Crystal  Symmetry  System  Theory  Remark  Average electron effective mass [m_0]
wurtzite MgS  P63mc  -  DFT (r2SCAN)  -  0.28
ordered K0.5Na0.5YbSe2  P-3m1  2/2 SL  DFT (PBEsol)  -  0.48
Rb4ZnCdPbSn  Cm  -  DFT (PBEsol)  doubtful: the gap is so narrow that the bands may be inverted  0.33
GaAlSeS  P3m1  -  TPSS  -  0.59